First-principles data

crystal, symmetry, system, method, result
Sc₃MnC₃ (001), Cmcm, 9.3 Å film, r²SCAN, mean nearest-neighbor separation 1.986 Å; vertical distance between the film's topmost and bottommost nuclei 7.164 Å; shortest interatomic distance 1.766 Å
PbZnTe2, P3m1, "sheet, 2 layers", HSE06+D3, mean nearest-neighbor separation 2.776 Å; geometric thickness (center to center of the outermost atoms) 13.90 Å; average layer spacing d_avg 8.211 Å
WMo₄S₄Se₆, Cm, "sheet, 2 layers", r2SCAN+D3(BJ), mean nearest-neighbor separation 2.449 Å; geometric thickness (center to center of the outermost atoms) 9.915 Å; average layer spacing d_avg 6.441 Å
sodium nickel dioxide (010), Pmmn, 9.0 Å film, r²SCAN, mean nearest-neighbor separation 1.988 Å; vertical distance between the film's topmost and bottommost nuclei 7.057 Å; shortest interatomic distance 1.855 Å
Zr₂Pd₃NiAl₂ (112̄0), P3m1, 8.4 Å film, r²SCAN, mean nearest-neighbor separation 2.539 Å; vertical distance between the film's topmost and bottommost nuclei 6.366 Å; shortest interatomic distance 2.367 Å
BaGa2Ge2, P-3m1, "(10-11) surface, 13.4 Å film", r²SCAN, mean nearest-neighbor separation 2.665 Å; vertical distance between the film's topmost and bottommost nuclei 10.98 Å; shortest interatomic distance 2.418 Å
TiRu₃RhAl₃ (110), P4mm, 6.4 Å film, r²SCAN, mean nearest-neighbor separation 2.549 Å; vertical distance between the film's topmost and bottommost nuclei 4.314 Å; shortest interatomic distance 2.530 Å
VSn₃SSe₇, Pm, "sheet, 1 layer", r2SCAN+D3(BJ), mean nearest-neighbor separation 2.591 Å; geometric thickness (center to center of the outermost atoms) 3.371 Å; a-axis lattice constant 3.717 Å; unit-cell edge length b 13.04 Å
TiTcCoSn, F-43m, "(110) surface, 6.5 Å film", r²SCAN, mean nearest-neighbor separation 2.560 Å; vertical distance between the film's topmost and bottommost nuclei 4.874 Å; shortest interatomic distance 2.493 Å
Ru₂CoNi (112̄0), R3̄m, 3.9 Å film, PBEsol, mean nearest-neighbor separation 2.387 Å; vertical distance between the film's topmost and bottommost nuclei 2.387 Å; shortest interatomic distance 2.282 Å
Ta₄C₂N (112̄0), R3̄m, 4.7 Å film, r²SCAN, mean nearest-neighbor separation 2.083 Å; vertical distance between the film's topmost and bottommost nuclei 3.128 Å; shortest interatomic distance 2.031 Å
TiTa₈ (100), I4/mmm, 4.9 Å film, r²SCAN, mean nearest-neighbor separation 2.725 Å; vertical distance between the film's topmost and bottommost nuclei 2.848 Å; shortest interatomic distance 2.715 Å
Pd3V2S8, P-3m1, "sheet, 1 layer", HSE06+D3, mean nearest-neighbor separation 2.159 Å; geometric thickness (center to center of the outermost atoms) 8.013 Å; a-axis lattice constant 7.104 Å
CaPtSi (010), Pnma, 8.7 Å film, r²SCAN, mean nearest-neighbor separation 2.568 Å; vertical distance between the film's topmost and bottommost nuclei 6.866 Å; shortest interatomic distance 2.388 Å
PbSnTe₂ (112̄0), R3m, 4.4 Å film, HSE06, mean nearest-neighbor separation 2.895 Å; vertical distance between the film's topmost and bottommost nuclei 2.067 Å; shortest interatomic distance 2.856 Å
HfSn2Se6, R-3, "sheet, 2 layers", HSE06+D3, mean nearest-neighbor separation 2.691 Å; geometric thickness (center to center of the outermost atoms) 9.558 Å; average layer spacing d_avg 6.431 Å
TaIr₂Cu (100), I4/mmm, 5.9 Å film, r²SCAN, mean nearest-neighbor separation 2.631 Å; vertical distance between the film's topmost and bottommost nuclei 4.219 Å; shortest interatomic distance 2.593 Å
Mg₂Sc₃Pd₄, -, "(0001) film, about 9 Å thick (on the ordered crystal's own axes), with Y for the outermost Sc", PBEsol, mean nearest-neighbor separation 2.763 Å; geometric thickness (center to center of the outermost atoms) 7.669 Å; nearest-neighbor distance between a substituted site and the rest of the film 2.844 Å
Pb4S3Se, P21/m, "(010) surface, 4.2 Å film", HSE06, mean nearest-neighbor separation 2.717 Å; vertical distance between the film's topmost and bottommost nuclei 2.131 Å; shortest interatomic distance 2.691 Å
PdIn (100), C2/m, 12.2 Å film, r²SCAN, mean nearest-neighbor separation 2.723 Å; vertical distance between the film's topmost and bottommost nuclei 11.54 Å; shortest interatomic distance 2.660 Å
Ti2MoFe, P4/mmm, "(110) surface, 4.3 Å film", PBEsol, mean nearest-neighbor separation 2.405 Å; vertical distance between the film's topmost and bottommost nuclei 2.315 Å; shortest interatomic distance 2.361 Å
Hg5SeTe4, I-4, "(100) surface, 20.3 Å film", r²SCAN, mean nearest-neighbor separation 2.699 Å; vertical distance between the film's topmost and bottommost nuclei 20.03 Å; shortest interatomic distance 2.494 Å
aurous iodide, C2/m, "sheet, 4 layers", rVV10, mean nearest-neighbor separation 2.669 Å; geometric thickness (center to center of the outermost atoms) 22.76 Å; average layer spacing d_avg 6.337 Å
SrGaSb (110), Pnma, 8.3 Å film, r²SCAN, mean nearest-neighbor separation 2.916 Å; vertical distance between the film's topmost and bottommost nuclei 7.706 Å; shortest interatomic distance 2.686 Å